Simulation summary

Formula; Space group; Theory; Volume [Å³/atom]
AlGa2P2As; Cm, #8; r²SCAN; 21.1